Simulation summary

Within r²SCAN, orthorhombic ScFe₂Ga (Pmma, orthorhombic) is found to have a closest Fe–Fe contact distance of 2.42 angstrom, a shortest Fe–Ga distance of 2.52 angstrom and a shortest Sc–Fe distance of 2.73 angstrom.
monoclinic BiMnWO₆ (Cc, monoclinic) was studied in r2SCAN+U, where its C44 equals 49.2 GPa, its C55 equals 55.7 GPa, its C66 equals 66.9 GPa, its C15 equals -27.4 GPa, its C25 equals 12.1 GPa and its C35 equals -5.3 GPa.